Crystal; Space group; System; Theory; Remark; Result
D022 VAl3; I4/mmm; +0.5% biaxial strain in the (110) plane; AM05; -; "electronic DOS in a window of about ±0.2 eV centered on the Fermi energy 0.257 states/eV per atom; ⟨v_F⟩ 1.999 10⁵ m/s; E_strained − E_unstrained 0.718 meV/atom; average of the two in-plane principal stresses (tension taken as positive) 1.655 GPa"
C1 Mn8 N1; #225; -; HSE06 hybrid DFT; -; "electronic DOS in a window of about ±0.2 eV centered on the Fermi energy 0.484 states/eV per atom; spin polarization near the Fermi level -76.82 %; C11 92.09 GPa; C12 100.3 GPa; C44 66.34 GPa; largest local magnetic moment (spin contribution) 4.309 μB"
Cu1 Ir1 Mo6; #200; -; HISS; -; electronic DOS in a window of about ±0.2 eV centered on the Fermi energy 0.916 states/eV per atom
molybdenum monoarsenide; #129; -; rSCAN; -; "electronic DOS in a window of about ±0.2 eV centered on the Fermi energy 0.519 states/eV per atom; ⟨v_F⟩ 5.463 10⁵ m/s"
Al3 Rh1 Ti2; #156; -; DFT (PBEsol); -; "electronic DOS in a window of about ±0.2 eV centered on the Fermi energy 0.635 states/eV per atom; arithmetic mean of the Voigt and Reuss shear moduli 44.31 GPa; Hill Young's modulus E_H 118.2 GPa; C11 172.6 GPa; C12 97.90 GPa; C13 64.43 GPa"
Ir1 Mo2 Si3; #123; -; SCAN; -; electronic DOS in a window of about ±0.2 eV centered on the Fermi energy 0.582 states/eV per atom
Cr1 Ni3; #221; on the lattice of CrIr3; SCAN+rVV10; doubtful: the cells may be in different spin or electronic states, so their differences needn't come from the stated change; "electronic DOS in a window of about ±0.2 eV centered on the Fermi energy 1.236 states/eV per atom; ⟨v_F⟩ 2.417 10⁵ m/s; spin polarization near the Fermi level 30.27 %; largest local magnetic moment (spin contribution) 3.211 μB"
Ag2 Rh1 Ti1; #139; at 3 GPa; DFT (PBEsol); -; "electronic DOS in a window of about ±0.2 eV centered on the Fermi energy 0.412 states/eV per atom; ⟨v_F⟩ 4.084 10⁵ m/s"